First-principles data

Task: estimate the r2SCAN+rVV10 result for the reaction SiH2Cl* → SiHCl* + H* (decomposition of an adsorbed fragment; the group's H moves to a surface Si atom that is three or more bonds from its site, and its Si atom bonds to a surface Ge atom that is two bonds from its site) at the two atoms of one dimer (Si-SiH2Cl and Si-Cl) on otherwise clean Si(001)-2×1 with one Ge atom replacing the atom at the nearest equivalent top site not bonded to the site (in-plane supercell area 2.36 nm²) (remark: a bare dimer is flat rather than buckled in some state).
Answer: ZPE correction to the reaction energy 0.00 eV

Task: estimate the r2SCAN+rVV10 result for the reaction SbH3(g) → SbH2* + H* (dissociative adsorption) at facing atoms of two dimer rows (bare Si and bare Si) on clean silicon (001) surface with the 2×1 reconstruction (A_cell = 2.36 nm²) (remark: a state with two lone dangling bonds may have a lower, spin-polarized form).
Answer: zero-point correction to the reaction energy (from the separated reactants to the product) 0.08 eV